Computed values

According to OFR2, Na6S2Se in I4/mmm has a CBM effective mass of 0.28 m_0.